PBEsol ΔSCF on r2SCAN+rVV10 geometries gives a B atom (bonded to 4 H and B; 2.9 Å above the adsorbate-free surface's top heavy atom) of intact adsorbed B2H6 on pristine (0001) facet of β-phase Si3N4 (surface coverage 0.67 nm⁻²) (remark: its lab check passed, but had no case like this; the surface is metastable, as it has a lower form; at best metastable, as a reacted form is lower) a B 1s core-level binding energy (CLBE, from the surface's pre-adsorption vacuum level, aligned to one measured peak) of 196.15 eV.